First-principles data

crystal	symmetry	case	functional	remark	number of unpaired electrons (q = 0)	number of unpaired electrons (q = -1)
BaY4Si5O17	P2_1/m	K at the Ba position	r2SCAN with HSE06 band edges	further charges may be stable	1	0.00